Within r2SCAN+U, FeSc₂SnO₆ (P1, no. 1) is found to have a magnetic moment of 0.00 μB/atom.

Y3PdSn2 (Pnma) was studied in r²SCAN, where its electrons per atom (filled shells, Sn 5p) equals 3.3 and its band centre from the Fermi level (filled shells, Sn 5p) equals -2.20 eV.

Rh3ZnAl2 (P4/mmm) was studied in r²SCAN, where its field gradient Vzz (Zn) equals 0.18 ×10²¹ V/m², its field gradient's asymmetry (Zn) equals 0.00, its quadrupole coupling size (Zn) equals 0.519 MHz, its highest NQR line (Zn) equals 0.156 MHz and its field gradient Vzz (Al) equals 0.01 ×10²¹ V/m².

V₄MoRu (P4/mmm, no. 123) was studied in r²SCAN, where its plasma frequency equals 5.58 eV, its rms Fermi velocity equals 6.03 ×10⁵ m/s, its resistivity times mean free path equals 10.1 ×10⁻¹⁶ Ω m², its lowest plasma frequency equals 4.53 eV, its highest plasma frequency equals 6.03 eV and its resistivity times mean free path along best axis equals 8.63 ×10⁻¹⁶ Ω m².

YRh3SiB (P-6m2) was studied in r²SCAN, where its states at the Fermi level per eV per atom of its element (Y 4d) equals 0.30, its states at the Fermi level per eV per atom of its element (Rh 4d) equals 0.27, its states at the Fermi level per eV per atom of its element (Si 3p) equals 0.17 and its states at the Fermi level per eV per atom of its element (B 2p) equals 0.20.

Within r2SCAN+rVV10, Ba(NH3)2Se2 (P-1) is found to have a field gradient Vzz (Ba) of -8.96 ×10²¹ V/m², a field gradient's asymmetry (Ba) of 0.14, a quadrupole coupling size (Ba) of 51.1 MHz, a highest NQR line (Ba) of 25.6 MHz, a field gradient Vzz (N) of -7.38 ×10²¹ V/m² and a field gradient's asymmetry (N) of 0.01.

Within r2SCAN+rVV10, SrCa₂LaTe₄ (P2/m, no. 10) is found to have an electrons per atom (filled shells, La 5d) of 2.2, an electrons per atom (filled shells, La 4f) of 0.2, a band centre from the Fermi level (filled shells, La 4f) of -2.78 eV, an electrons per atom (filled shells, Te 5s) of 1.8, a band centre from the Fermi level (filled shells, Te 5s) of -12.18 eV and an electrons per atom (filled shells, Te 5p) of 5.1.

ZnInGaTe₂S₂ (P1, no. 1) was studied in r2SCAN+rVV10, where its nearest neighbours (Ga–S) equals 2.30 Å, its nearest neighbours (Zn–S) equals 2.34 Å, its nearest neighbours (In–S) equals 2.50 Å and its nearest neighbours (Ga–Te) equals 2.62 Å.

CrNiRuGa (F-43m) was studied in r²SCAN, where its magnetisation equals 0.69 T and its spin polarisation at Fermi level equals 91 %.

KNa₂Ag₃P₂ (R-3m, no. 166) was studied in r²SCAN, where its electrons per atom (filled shells, K 3p) equals 6.0, its band centre from the valence band top (filled shells, K 3p) equals -14.71 eV, its electrons per atom (filled shells, Ag 4d) equals 9.8, its band centre from the valence band top (filled shells, Ag 4d) equals -4.68 eV, its electrons per atom (filled shells, P 3p) equals 4.4 and its band centre from the valence band top (filled shells, P 3p) equals -1.98 eV.

Within r2SCAN+U, Ba₂CeNpO₆ (Fm-3m, no. 225) is found to have a formation energy of -3.42 eV/atom.

Within r²SCAN, V6PdSi (Pm-3) (remark: metallic, and in good metals electrons carry most of the heat) is found to have a bulk over shear modulus of 2.24, a longitudinal sound speed of 6.90 km/s, a transverse sound speed of 3.65 km/s, a mean sound speed of 4.08 km/s, a Debye temperature of 513 K and a minimum lattice thermal conductivity of 1.4 W/(m K).